DFT results

| compound | case | method | electron affinity χ [eV] |
|---|---|---|---|
| antifluorite Rb₂S | (1 1 1) slab, 4.5 Å thin film | PBE | 1.25 |